DFT results

formula; symmetry; case; functional; remark; result
tetragonal ordered Zr0.75Ti0.25N; I4/mmm, tetragonal; O(N) (next to 1 Ti and 5 Zr), 1 out of 16; PBEsol; -; substitution energy -1.48 eV
trigonal Cu2Al3; P-3m1, trigonal; Sb(Al) (6-fold site), 1 out of 18; r2SCAN+D3(BJ); -; density of states N(E) averaged over approximately EF ± 0.4 eV 0.247 states/eV per atom
trigonal Zr8In2C3N3; P-3m1, trigonal; V(In)^{0}, 48-atom supercell, referenced to the pure elements; HSE06; doubtful: it includes the strain energy of another functional's geometry; formation energy 3.20 eV
Co2Zr3Si4; C2/m; Sc substituting for Zr (13-fold site), 1 in 9; optB88-vdW; doubtful: it includes the strain energy of another functional's geometry; substitution energy -0.10 eV
monoclinic CoAgCu; C2/m, monoclinic; -; HSE06; doubtful: the cells may be in different spin or electronic states, so their differences needn't come from the stated change; maximum local spin moment 2.143 μB
Mg5InY8Ga2; P4/mmm; middle pair; HSE06; -; density of states N(E) averaged over approximately EF ± 0.4 eV 0.608 states/eV per atom
monoclinic Ag8Si; C2/m, monoclinic; -; optB88-vdW; doubtful; density of states N(E) averaged over approximately EF ± 0.4 eV 0.268 states/eV per atom
monoclinic ordered Cd0.8Zn0.2Te; Cm, monoclinic; -; bond-order (force field); -; "arithmetic mean of the Voigt and Reuss shear moduli 17.87 GPa; Young's modulus E in the Hill approximation 46.68 GPa; polycrystalline Poisson's ratio ν (Hill average) 0.306; polycrystalline longitudinal sound velocity 3.302 km/s; vt (polycrystal) 1.744 km/s; Debye temperature from elastic wave velocities 181.7 K"